formula, symmetry, case, theory, remark, result
"transfer of one hydrogen atom from SiH3Cl* to the surface, leaving SiH2Cl*, on CoSi(100) (Co/Si-terminated, 3.4 preadsorbed CH2CHCH2/nm²)", -, supercell area of 1.17 nm², r²SCAN+rVV10//rev-vdW-DF2, "the same calculation in rev-vdW-DF2 missed its lab check on clean surfaces' barriers; the layer rearranges into a higher form than its reference, and a lower one may exist; it may split as it lands; the slab's lower magnetic state isn't used", energy barrier for the surface reaction from the adsorbed initial state 0.17 eV
hydroxylated anatase TiO2(001) with 4.7×10¹⁴ cm⁻² terminal OH groups, -, "reaction O-H* + TiCp(OMe)3 → O-Ti(C5H5)(OMe)2* + MeOH (first ligand exchange), 1.28 nm² supercell", transition-state theory on rev-vdW-DF2//r²SCAN+rVV10, r2SCAN+rVV10 missed its lab check on barriers; a higher saddle may lie on the way; a lower path may exist; the products lie above the transition state, log10 of the rate constant in s⁻¹ from the adsorbed state at 100 °C 11.0; log10 of the rate constant in s⁻¹ from the adsorbed state at 200 °C 11.5; log10 of the rate constant in s⁻¹ from the adsorbed state at 300 °C 11.8; log10 of the rate constant in s⁻¹ from the adsorbed state at 400 °C 12.0
α-cristobalite SiO2(101) at a hydroxyl coverage of 4.9 nm⁻² (one OH per silanol Si), -, "reaction Ga-O-H* + Sn(NMe2)4 → Ga-O-Sn(NMe2)3* + HNMe2 (next cycle's ligand exchange; following O-H* + GaMe3 → O-GaMe2* + CH4 and then O-GaMe2* + H2O → O-GaMe(OH)* + CH4 and then O-GaMe(OH)* + H2O → O-Ga(OH)2* + CH4; the grafted Ga is bonded to one O and one OH of the surface), cell area 1.63 nm²", HSE06-D3(BJ)//r²SCAN+rVV10, the starting surface has a lower form, "theoretical thin-slab E_g including surface states prior to reaction 7.13 eV; E_HOMO (slab, vs. vacuum, before reaction) -8.66 eV; lowest unoccupied eigenvalue of the slab prior to the step (E_vac = 0) -1.53 eV; theoretical band gap of the thin slab at the transition state (surface states included) 4.36 eV; theoretical E_gap (thin slab, incl. surface states, after reaction, any gas product removed) 4.33 eV; highest occupied level of the slab relative to the vacuum level after the reaction and removal of any gaseous product -6.10 eV"
N2H4 adsorbed on Mo(321) precovered with 3.6 N(CH3)2 per nm², -, 1.11 nm² cell, r²SCAN+rVV10//rev-vdW-DF2, the same calculation in rev-vdW-DF2 missed its lab check on clean surfaces, adsorption energy E_ads (negative = bound) -1.32 eV; adsorption energy relative to that on the clean surface (positive = destabilized) 0.73 eV
wurtzite GaN, -, "Sn_Ga–Mn_Ga pair, net magnetization 4 μB (q = +1), 5 μB (q = 0)", HSE06 hybrid DFT, such energies were too low in their lab check, vertical emission energy for radiative electron capture at charge state +1 1.26 eV; vertical absorption energy for exciting an electron from the defect at charge 0 to the conduction band 2.64 eV; classical (Franck-Condon) emission energy for radiative hole capture at charge 0 0.57 eV; vertical photoionization energy for hole emission from charge state +1 1.95 eV
a-In–Ga–Zn–O with cation ratio In:Ga:Zn = 1:1:4, -, "H atom (of a hydroxyl; nearest O at 0.987 and 1.90 Å; its O has Ga at 1.92 Å (which has 4 O), Zn at 2.11 Å (5 O), Zn at 2.19 Å (4 O)) at interstitial H (charge -1; as a hydroxyl; nearest metals Ga at 2.5 Å, Zn at 2.6 Å, Zn at 2.6 Å, Zn at 2.9 Å and Ga at 2.9 Å)", HSE06 on r²SCAN geometries, "such values missed their lab check, which had only other elements; a learned potential made the glass; it may ionize in a larger cell; metals trap two of the electrons, and in HSE06 such forms are almost never as stable as charge +1", C_Q(²H) 0.230 MHz; electric field gradient asymmetry parameter 0.04
ordered Hf0.5Zr0.5O2, "Pc, #7", "Al_Hf–Al_Hf pair, polar orthorhombic phase, Hf and Zr in alternate (001) planes, charge -1, spin 1/2, about C1 symmetry, nucleus: Zr with 7 O at 2.05 to 2.35 Å, 3.52 Å from the atom with the most spin", r²SCAN on HSE06 geometries, this charge is never the stable one; the isotropic part lacks core polarization; in a test radical the isotropic part was over 25% off the all-electron value, Zr-91 spin-dipolar hyperfine constant A_dip (A∥ = A_iso + 2A_dip) -0.38 MHz
reaction RhO(Cp)* → Rh(Cp)* + O* on Rh(100), -, -, optB88-vdW//rev-vdW-DF2, this method puts whole depositions too far uphill; a bond is so stretched that an adsorbate may be little more than its pieces, ΔE of reaction with adsorbates at infinite separation -0.03 eV